compound  space group  case  theory  mean lateral strain ε$_{lat}$ [%]
Al$_{5}$C$_{3}$N  No. 186  -0.5% uniaxial strain along [11-20]  r²SCAN  0.107
tantalum disulphide (TaS$_{2}$)  No. 166  -2.4% uniaxial strain along [1-100]  r²SCAN+D3(BJ)  0.467